Relaxed structures from a DFT study of Cl substituting for Al at the coincidence interface of NiAl(110) with two sheets of graphene

They can include metastable forms and reference structures, such as a clean host or a free molecule. Learned potentials proposed many of the starting structures, and made any amorphous part.

A slab (Al53C80ClNi54), relaxed in r2SCAN+rVV10 with the first 58 atoms held:
188
Lattice="8.5725 0 0 0 12.1234 0 0 0 30.2" pbc="T T F"
C 2.044 1.199 9.864
C 3.47 1.199 9.864
C 6.331 1.199 9.865
C 7.757 1.199 9.866
C 1.327 2.412 9.865
C 4.187 2.412 9.863
C 5.614 2.412 9.862
C 8.474 2.412 9.865
C 2.045 3.624 9.863
C 3.47 3.624 9.86
C 6.331 3.624 9.861
C 7.756 3.624 9.864
C 1.327 4.836 9.861
C 4.188 4.836 9.86
C 5.614 4.836 9.861
C 8.475 4.836 9.862
C 2.044 6.049 9.86
C 3.47 6.049 9.861
C 6.331 6.049 9.863
C 7.757 6.049 9.862
C 1.327 7.261 9.861
C 4.188 7.262 9.86
C 5.614 7.262 9.861
C 8.475 7.261 9.862
C 2.045 8.473 9.863
C 3.47 8.473 9.86
C 6.331 8.473 9.861
C 7.756 8.473 9.864
C 1.327 9.686 9.865
C 4.187 9.686 9.863
C 5.614 9.685 9.862
C 8.474 9.686 9.865
C 2.044 10.899 9.864
C 3.47 10.899 9.864
C 6.331 10.898 9.865
C 7.757 10.898 9.866
C 1.327 12.11 9.864
C 4.188 12.11 9.863
C 5.613 12.11 9.865
C 8.475 12.11 9.866
Al 0.838 2.009 13.417
Al 3.696 2.007 13.418
Al 6.553 2.006 13.42
Al 0.839 6.049 13.422
Al 3.695 6.049 13.416
Al 6.554 6.049 13.416
Al 0.838 10.088 13.417
Al 3.696 10.09 13.418
Al 6.553 10.091 13.42
Ni 2.267 4.027 13.597
Ni 5.124 4.03 13.598
Ni 7.98 4.028 13.596
Ni 2.267 8.07 13.597
Ni 5.124 8.068 13.598
Ni 7.98 8.07 13.596
Ni 2.263 12.11 13.598
Ni 5.123 12.11 13.597
Ni 7.985 12.11 13.596
C 0.676 1.116 6.491
C 3.537 1.117 6.491
C 4.962 1.116 6.491
C 7.823 1.117 6.492
C 1.394 2.329 6.491
C 2.819 2.329 6.491
C 5.68 2.329 6.491
C 7.105 2.329 6.491
C 0.676 3.541 6.491
C 3.537 3.541 6.49
C 4.962 3.541 6.49
C 7.823 3.541 6.491
C 1.394 4.754 6.491
C 2.819 4.753 6.49
C 5.68 4.754 6.491
C 7.105 4.753 6.491
C 0.676 5.966 6.491
C 3.537 5.966 6.49
C 4.962 5.966 6.49
C 7.823 5.966 6.491
C 1.394 7.178 6.491
C 2.819 7.178 6.49
C 5.68 7.178 6.491
C 7.105 7.178 6.491
C 0.676 8.39 6.491
C 3.537 8.391 6.491
C 4.962 8.39 6.491
C 7.823 8.391 6.491
C 1.394 9.603 6.491
C 2.819 9.603 6.491
C 5.68 9.603 6.491
C 7.105 9.603 6.492
C 0.676 10.815 6.492
C 3.537 10.815 6.491
C 4.962 10.815 6.491
C 7.823 10.815 6.492
C 1.394 12.028 6.491
C 2.819 12.027 6.491
C 5.68 12.027 6.491
C 7.105 12.027 6.492
Ni 2.266 2.008 15.534
Ni 5.124 2.01 15.538
Ni 7.983 2.007 15.535
Al 0.837 4.027 15.512
Al 3.694 4.028 15.51
Al 6.554 4.028 15.51
Ni 2.265 6.048 15.528
Ni 5.125 6.049 15.529
Ni 7.982 6.048 15.528
Al 0.837 8.07 15.512
Al 3.694 8.069 15.51
Al 6.554 8.069 15.511
Ni 2.266 10.089 15.534
Ni 5.125 10.087 15.538
Ni 7.982 10.09 15.536
Al 0.837 12.11 15.515
Al 3.696 12.11 15.512
Al 6.552 12.11 15.513
Al 0.839 2.006 17.549
Al 3.696 2.006 17.546
Al 6.552 2.006 17.547
Ni 2.268 4.027 17.526
Ni 5.124 4.026 17.523
Ni 7.98 4.026 17.527
Al 0.836 6.048 17.538
Al 3.693 6.048 17.533
Al 6.556 6.048 17.535
Ni 2.267 8.069 17.526
Ni 5.125 8.071 17.522
Ni 7.98 8.071 17.527
Al 0.838 10.091 17.549
Al 3.696 10.09 17.546
Al 6.552 10.091 17.547
Ni 2.271 12.11 17.527
Ni 5.122 12.109 17.533
Ni 7.98 12.11 17.529
Al 0.835 4.027 19.549
Ni 5.124 6.048 19.532
Al 0.835 8.069 19.549
Ni 2.28 2.011 19.575
Ni 5.121 2.009 19.581
Ni 7.971 2 19.574
Al 3.701 4.028 19.557
Al 6.55 4.026 19.558
Ni 2.272 6.048 19.556
Ni 7.975 6.048 19.568
Al 3.7 8.069 19.556
Al 6.549 8.071 19.558
Ni 2.279 10.085 19.575
Ni 5.12 10.087 19.581
Ni 7.971 10.096 19.575
Al 0.857 12.11 19.56
Al 3.691 12.11 19.571
Al 6.545 12.11 19.558
Ni 7.988 12.11 21.542
Al 0.842 2.011 21.554
Al 3.694 1.982 21.613
Al 6.547 2.006 21.607
Ni 2.271 4.034 21.552
Ni 5.12 4.008 21.578
Ni 7.982 4.029 21.567
Al 0.837 6.048 21.573
Al 3.706 6.048 21.57
Al 6.539 6.048 21.571
Ni 2.271 8.062 21.552
Ni 5.119 8.087 21.575
Ni 7.981 8.068 21.567
Al 0.843 10.085 21.554
Al 3.694 10.115 21.614
Al 6.546 10.091 21.607
Ni 2.276 12.111 21.615
Ni 5.139 12.11 21.557
Ni 5.114 1.998 23.543
Ni 8.034 2.018 23.48
Ni 2.2 2.051 23.47
Ni 2.265 6.049 23.477
Ni 5.132 6.049 23.488
Ni 7.966 6.049 23.484
Ni 2.198 10.047 23.47
Ni 5.112 10.101 23.543
Ni 8.036 10.078 23.48
Al 6.678 12.108 23.635
Al 3.69 4.043 23.672
Al 6.549 4.013 23.682
Al 0.838 4.05 23.69
Al 0.839 8.046 23.689
Al 3.69 8.055 23.671
Al 6.548 8.085 23.682
Al 0.867 12.11 23.682
Cl 4.881 12.116 25.026
